N-doped Cu(100) (one substitutional dopant, site 3.6 Å below the surface), nitrogen relaxes away from the ideal site | rev-vdW-DF2 | height of N relative to the top atomic plane of the clean surface -5.17 Å | off-centre displacement of the nitrogen atom 1.61 Å | nearest-neighbor N–Cu distance 1.90 Å | net Bader charge of N -1.02 e | maximum displacement of the host atoms 0.11 Å
reaction of H3O⁺(aq) with the SiO2 model cluster Si(OH)2F-OSiH3 that hydrolyzes the Si–O bond, plus 2 explicit H2O, etchant conc. 1 M, proceeding associatively | ωB97M-V/SMD//B3LYP-D4 (remark: this method missed its lab check; probably too high, as the hydronium must stay beside the bond) | electronic energy change on forming the reactant complex from the isolated reactants -31.5 kJ/mol | electronic energy of TS1 (Si–O bond formation and H transfer) relative to the separated reactants 18.4 kJ/mol | electronic energy change from the separated reactants to the first intermediate (adduct) 13.9 kJ/mol | electronic energy of the second intermediate (adduct) relative to the isolated reactants 1.4 kJ/mol | E_elec(TS3, Si–O cleavage) − ΣE_elec(isolated reactants) 7.9 kJ/mol | E_el(product complex) − E_el(separated reactants) -13.1 kJ/mol
Ta substituting for Si at the (112)[1-10] symmetric tilt grain boundary in C11b MoSi2, one solute atom per 0.82 nm² | GGA-PBEsol (remark: not checked against measurements) | change in Griffith work of interfacial separation per solute atom (Rice-Wang, negative if embrittling), solute kept at the site where cleavage finds it 0.71 eV
titanium disilicide (Cmcm), interstitial O diffusion, rate-limiting transition state for 3D diffusion, O with 2 Si and 2 Ti neighbors | r²SCAN | shortest O-Si interatomic distance 1.66 Å | shortest O-Ti interatomic distance 2.00 Å | O offset from the nearest ideal Si position 1.28 Å | oxygen hopping distance 1.12 Å
oxygen vacancy with 2 incorporated fluorine atoms near the interface of amorphous Al2O3 on amorphous InGaZn4O7, at a depth of 0.1 Å in amorphous Al2O3 from interface 1 | HSE (remark: one site in one model; a nearby site is lower; a lower state of another sort isn't counted; a lower structure may be missing; not checked against measurements) | E_b (positive = bound) vs. 2 isolated interstitial F atoms 3.7 Å into a-Al2O3, E_F at the VBM of a-InGaZn4O7 2.07 eV | E_b (positive = bound) vs. 2 isolated interstitial F atoms 3.7 Å into a-Al2O3, E_F at midgap of a-InGaZn4O7 3.21 eV | interstitial-F binding energy (positive if bound) relative to 2 separate F_i 3.7 Å into amorphous Al2O3, Fermi energy at the a-InGaZn4O7 CBM 3.21 eV
SiCl4_ads → SiCl3_ads + Cl_ads on silicon-terminated Mo5Si3(110) | harmonic transition-state theory on RPBE//rev-vdW-DF2 | log10 of the reverse rate constant in s⁻¹ at 300 °C, per site at unit coverages -2.2 | log10 of the fraction of gas-phase collisions with the surface that lead to reaction at 300 °C -13.3
reaction Ti(CH3CH(CH3)O)4(g) + 1/2 [AlI3]2(g) + 7/2 H2(g) → TiAl(s) + 4 CH3CH(CH3)OH(g) + 3 HI(g) | rev-vdW-DF2 (remark: this method missed its lab check, putting depositions too far uphill) | reaction energy from total electronic energies 6.68 eV | reaction free energy at 200 °C with each gas at 1 bar 5.18 eV | reaction free energy at 300 °C with each gas at 1 bar 4.82 eV | reaction free energy at 400 °C with each gas at 1 bar 4.49 eV
fluorine-terminated m-HfO2(-111) with a F surface density of 18.3 nm⁻², ligand transfer F* + AlCl3 → Cl* + AlFCl2, which hands Cl to a top Hf atom (originally bonded to 5 F and 3 O), 1.31 nm² supercell | r²SCAN+rVV10 (remark: the starting site has a lower form; the surface is metastable, as it has a lower form) | zero-point energy correction to the pre-reaction adsorption energy 0.04 eV
amorphous SiO2 surface with 1.4 free OH/nm², etch step (*O)3Si(OH) + HCl(g) → (*O)3SiCl + H2O(g) (HCl replacing OH), at the Si atom initially coordinated to four O atoms at 1.62, 1.63, 1.65 and 1.66 Å, breaking the 1.62 Å bond, 1.45 nm² supercell | r²SCAN+rVV10 (remark: one patch of a glass that a learned potential made; one site of one small amorphous model; the surface is metastable, as it has a lower form) | newly formed Si–Cl bond distance in the product state 2.04 Å
Si(111) with every top Si atom bearing a single H, etch step (*Si)SiF3 + H2O(g) → *SiH + SiF3(OH)(g) (H2O breaking the last Si-Si back bond; once the site has reacted with 2 HF), 1.15 nm² supercell | r²SCAN+rVV10 | d(Si–H) of the new bond in the product 1.47 Å
bare Co(0001), MoO2Cl2 adsorbed on a full inhibitor layer of ethanol (bound by EtOH → C2H5O* + ½ H2; 5.4 per nm²), less one molecule per cell,, 1.47 nm² cell, gas at 10 Pa | transition-state theory on rev-vdW-DF2//r²SCAN+rVV10 (remark: not checked against measurements; the reference layer relaxed to a lower form; with estimated vibrations) | log10 θ_eq of the intact molecule at 400 °C, neglecting reactions -0.2
AlN(10-10), with one NH2 on each top Al and one H on each top N, after replacing 2.2 NH2 per nm² by F, reaction NH2(surface) + 1/2 F2(g) → F(surface) + 1/2 N2(g) + H2(g), 0.93 nm² supercell | HSE06//r²SCAN+rVV10 (remark: not checked against measurements) | mean reaction energy between zero coverage and this coverage -3.28 eV
amorphous In-Ga-Zn-O (In:Ga:Zn = 10:1:1), In atom (neighbours O at 2.06, 2.08, 2.11, 2.11 and 2.25 Å; nearest metal In at 3.20 Å; 5.09 Å from the defect) at an O vacancy (charge +1; the missing O was bonded to 3 In and 1 Ga; nearest metals Ga at 1.9 Å, In at 2.3 Å, In at 2.5 Å, In at 2.8 Å and In at 3.5 Å) | HSE06 on r²SCAN geometries (remark: not checked against measurements; a learned potential made the glass; this method's Ga and In couplings were 30 to 70% too small in two measured radicals; the isotropic part lacks core polarization; this form is never the stable one in HSE06) | isotropic part of the ¹¹⁵In hyperfine tensor 117 MHz | ¹¹⁵In A-tensor principal value (smallest by absolute value) 114 MHz | second-strongest principal hyperfine coupling to the indium-115 nucleus 114 MHz | largest-magnitude principal value of the ¹¹⁵In hyperfine tensor 124 MHz
free-standing ZrO2 slab (parent phase: polar orthorhombic Pca21, orientation: (010), cation layers: 12), polar axis: c, adsorbates: none | LDA on r²SCAN+rVV10 geometries (remark: not checked against measurements) | surface energy per unit area (mean of both faces) 1.9 J/m2 | E_rel (reference: bulk monoclinic P21/c) 309.3 meV per cation | energy of the parent bulk crystal relative to the bulk monoclinic (P21/c) phase 40.1 meV per cation | unsigned vacuum potential jump ΔV_vac between opposite faces 0.00 eV
D88 Zr5Si3 | optB88-vdW//rev-vdW-DF2 (remark: not checked against measurements) | G_f at 200 °C (harmonic phonon calculation) -0.754 eV atom⁻¹ | G_f at 300 °C (harmonic phonon calculation) -0.750 eV atom⁻¹ | G_f at 400 °C (harmonic phonon calculation) -0.745 eV atom⁻¹
reaction HI* → H* + I* on Al-terminated θ-CuAl2(001) precovered with 10.9 F per nm², supercell area of 1.46 nm² | harmonic transition-state theory on r²SCAN+rVV10//rev-vdW-DF2 (remark: the same calculation in rev-vdW-DF2 missed its lab check on clean surfaces' barriers; the surface itself rearranges; the layer has a lower arrangement that the search missed; counts from the reactant's rearranged layer; the top may be too high, as its layer is in a higher form than the reactant's; the search may have missed a lower arrangement of the layer; may include a further rebuilding of the surface; only an estimate, as no saddle converged) | log10 of the reverse rate constant in s⁻¹ at 300 °C, per site at unit coverages -10.0
amorphous phase of InGaZnO4 (3 K/ps quench), In atom (bonded to 6 O at 2.09 to 2.31 Å), defect-free, melt-quenched sample 2 | HSE06 on r²SCAN geometries (remark: such values missed their lab check, which had only other elements; a learned potential made the glass) | ¹¹⁵In nuclear quadrupole coupling constant (C_Q) -194 MHz
zinc(II) selenide, Zn-site Sb (Sb_Zn) | DD-RSH-CAM (remark: a charge may not be stable; a further charge may be stable) | highest stable charge state 3 e
amorphous In-Ga-Zn-O (In:Ga:Zn = 1:1:2), Zn atom (bonded to 3 O; to 4 O without the defect; 3.17 Å from the defect) at interstitial H (charge -1; as a hydroxyl; nearest metals Zn at 2.5 Å, Zn at 2.5 Å, Zn at 2.6 Å, Ga at 2.7 Å and In at 2.8 Å) | r²SCAN (remark: such values missed their lab check; a learned potential made the glass; metals trap two of the electrons, and in HSE06 such forms are almost never as stable as charge +1; includes a lasting rearrangement of the glass) | ⁶⁷Zn NQCC (C_Q) -19.3 MHz | quadrupole asymmetry parameter η 0.20
gas-phase cleavage of the parent ion NbFCl⁺ into the fragment ion NbF⁺ and atomic Cl | ωB97M-V//ωB97X-D3(BJ) (remark: not checked against measurements) | energy change on dissociation at 0 K 4.32 eV
HCl on Ge(111) terminated by one Cl atom per surface Ge atom, coverage 0.80 × 10¹⁴ cm⁻², molecular state | RPBE-D3//r²SCAN+rVV10 (remark: not checked against measurements) | adsorption energy, defined as E(adsorbate/surface) − E(surface) − E(free adsorbate) -0.16 eV
CH3C adlayer on the Ni/Si-terminated NiSi(010) surface (b < a < c), supercell area of 1.16 nm² | RPBE//rev-vdW-DF2 (remark: not checked against measurements; the surface itself rearranges) | ΔE_f per adsorbate at 5.2 nm^-2 vs. CH4(g) and H2(g), mean 2.39 eV | ΔE_f per adsorbate at 6.9 nm^-2 vs. CH4(g) and H2(g), mean 2.59 eV | ΔE_f per adsorbate at 7.8 nm^-2 vs. CH4(g) and H2(g), mean 2.73 eV | ΔE_f per adsorbate at 8.7 nm^-2 vs. CH4(g) and H2(g), mean 2.88 eV | ΔE_f per adsorbate at 11.3 nm^-2 vs. CH4(g) and H2(g), mean 3.59 eV
single In atom inserted into the a-Si:H network at 10 at.% H, q = +3 e, Fermi level in mid-gap, arithmetic mean over the global-minimum sites of the cells | r²SCAN+rVV10 on r²SCAN geometries (remark: not checked against measurements; a learned potential made the glass; charge or spin leaves the guest in some cells) | formation energy in the In-rich limit (bulk In reference) 1.56 eV | dissolution energy with respect to a free In atom -1.09 eV
S on O's site near the interface of amorphous Al2O3 on monolayer MoS2, d = 1.0 Å from interface 1 into a-Al2O3, local coordination 3 × Al | HSE06+D3(BJ) (remark: one site in one model; a metastable level; includes a wider rearrangement of the stack; not converged with the cell's size; this method missed its lab check; includes rebonding) | vertical level above valence band of monolayer MoS2 (charge +1 to 0) 1.29 eV | reorganization energy in the final charge state, q = +1 → 0 0.81 eV | mass-weighted structural difference between the equilibrium geometries in charge states +1 and 0 76.2 amu^½ Å